With DFT-r2SCAN, we obtain for the (110) facet of V₂MoPd [P4/mmm] (4.3 Å slab) a surface energy of 2.22 J m-2.
Calculations on a neutral V_Au center in Sc₃AuO [I4/mcm] (30 atoms per supercell) with OFR2 yield a density of states N(E) averaged over approximately E_F ± 0.4 eV of 0.544 states/eV per atom.
With DFT-PBEsol, we obtain for an Au_Co center in Ir₃Co [Imm2] (1 out of 9) a ΔE_sub of 1.28 eV.
Calculations on a neutral V_S center (next to 1 Ta) in a sheet of TaSnPtS₆ (27 atoms per supercell) with rev-vdW-DF2 yield a density of states N(E) averaged over approximately E_F ± 0.4 eV of 0.316 states/eV per atom.